Simulation summary

| compound | space group | case | method | remark | result |
|---|---|---|---|---|---|
| ZrHfO<sub>4</sub> | P-1, #2 | arsenic dopant on a zirconium site, an ordered alloy | r2SCAN with HSE06 band edges | this method missed its lab check on levels | zero phonon line (electron capture at charge +1) 2.81 eV; relaxation energy (electron capture at charge +1) 1.91 eV; mean phonon energy (electron capture at charge +1) 50 meV; lower bound on the Huang Rhys factor (electron capture at charge +1) 37.9; classical barrier to nonradiative capture (electron capture at charge +1) 0.10 eV; emission width at 300 K (electron capture at charge +1) 0.84 eV |
| rutile (TiO<sub>2</sub>) | - | indium dopant on a titanium site | HSE06 | a lower state may be missing; a charge may not be stable; not checked against measurements | zero phonon line (electron capture at charge 0) 3.15 eV; relaxation energy (electron capture at charge 0) 1.26 eV; mean phonon energy (electron capture at charge 0) 57 meV; lower bound on the Huang Rhys factor (electron capture at charge 0) 22.0; classical barrier to nonradiative capture (electron capture at charge 0) 0.72 eV; emission peak if radiative (electron capture at charge 0) 1.90 eV |
| β-Si<sub>3</sub>N<sub>4</sub> | - | chromium dopant on a silicon site | r2SCAN with HSE06 band edges | this method missed its lab check on levels | zero phonon line (hole capture at charge -1) 2.98 eV; relaxation energy (hole capture at charge -1) 0.79 eV; mean phonon energy (hole capture at charge -1) 101 meV; lower bound on the Huang Rhys factor (hole capture at charge -1) 7.8; classical barrier to nonradiative capture (hole capture at charge -1) 1.53 eV; emission width at 300 K (hole capture at charge -1) 0.68 eV |
| zinc blende ZnSe | - | tantalum dopant on a zinc site | r2SCAN with HSE06 band edges | - | zero phonon line (electron capture at charge +2) 1.55 eV; relaxation energy (electron capture at charge +2) 0.29 eV; mean phonon energy (electron capture at charge +2) 24 meV; lower bound on the Huang Rhys factor (electron capture at charge +2) 11.8; classical barrier to nonradiative capture (electron capture at charge +2) 1.41 eV; emission width at 300 K (electron capture at charge +2) 0.30 eV |
| c-BAs | - | aluminum interstitial defect | r2SCAN with HSE06 band edges | a lower state may be missing | zero phonon line (hole capture at charge +1) 0.95 eV; relaxation energy (hole capture at charge +1) 0.04 eV; emission width at 300 K (hole capture at charge +1) 0.11 eV |
| ferroelectric NbLiO<sub>3</sub> | R3c, #161 | phosphorus dopant on an oxygen site | r2SCAN with HSE06 band edges | this method missed its lab check on levels | zero phonon line (hole capture at charge -1) 3.63 eV; relaxation energy (hole capture at charge -1) 1.12 eV; mean phonon energy (hole capture at charge -1) 56 meV; lower bound on the Huang Rhys factor (hole capture at charge -1) 20.0; classical barrier to nonradiative capture (hole capture at charge -1) 1.40 eV; emission width at 300 K (hole capture at charge -1) 0.66 eV |
| Al<sub>2</sub>MgO<sub>4</sub> spinel | Fd-3m, #227 | indium dopant on a magnesium site | DD-RSH-CAM | this method missed its lab check on levels | zero phonon line (hole capture at charge 0) 7.37 eV; relaxation energy (hole capture at charge 0) 1.24 eV; mean phonon energy (hole capture at charge 0) 91 meV; lower bound on the Huang Rhys factor (hole capture at charge 0) 13.6; classical barrier to nonradiative capture (hole capture at charge 0) 7.62 eV; emission peak if radiative (hole capture at charge 0) 6.14 eV |
| beta-Ga<sub>2</sub>O<sub>3</sub> | C2/m, #12 | nickel interstitial defect | HSE06 | a lower state may be missing; this method missed its lab check on levels | zero phonon line (hole capture at charge +1) 2.62 eV; relaxation energy (hole capture at charge +1) 1.57 eV; emission peak if radiative (hole capture at charge +1) 1.05 eV; emission width at 300 K (hole capture at charge +1) 0.75 eV |
| cubic GaAs | - | tungsten interstitial defect | HSE06 | a lower state may be missing; this method missed its lab check on levels | zero phonon line (electron capture at charge +2) 0.90 eV; relaxation energy (electron capture at charge +2) 0.14 eV; mean phonon energy (electron capture at charge +2) 22 meV; lower bound on the Huang Rhys factor (electron capture at charge +2) 6.6; classical barrier to nonradiative capture (electron capture at charge +2) 0.98 eV; emission peak if radiative (electron capture at charge +2) 0.75 eV |
| 2H-MoSe2 | P63/mmc | Cl on Se's site | HSE06 | not converged with the cell's size; this method missed its lab check on levels | zero phonon line (hole capture at charge 0) 0.92 eV; relaxation energy (hole capture at charge 0) 0.15 eV; mean phonon energy (hole capture at charge 0) 28 meV; lower bound on the Huang Rhys factor (hole capture at charge 0) 5.5; classical barrier to nonradiative capture (hole capture at charge 0) 0.97 eV; emission peak if radiative (hole capture at charge 0) 0.77 eV |
| B-Ta<sub>2</sub>O<sub>5</sub> | - | fluorine dopant on an oxygen site, on the 8f site with 2 Ta neighbours at a mean 1.92 Å | HSE06 | this method missed its lab check on levels | zero phonon line (hole capture at charge 0) 4.53 eV; relaxation energy (hole capture at charge 0) 0.69 eV; mean phonon energy (hole capture at charge 0) 88 meV; lower bound on the Huang Rhys factor (hole capture at charge 0) 7.9; classical barrier to nonradiative capture (hole capture at charge 0) 5.30 eV; emission peak if radiative (hole capture at charge 0) 3.84 eV |
| zinc blende AlAs | F-43m, #216 | silver dopant on an aluminum site | HSE06 | may be too deep | zero phonon line (electron capture at charge -1) 0.98 eV; relaxation energy (electron capture at charge -1) 0.17 eV; mean phonon energy (electron capture at charge -1) 40 meV; lower bound on the Huang Rhys factor (electron capture at charge -1) 4.2; classical barrier to nonradiative capture (electron capture at charge -1) 0.99 eV; emission peak if radiative (electron capture at charge -1) 0.82 eV |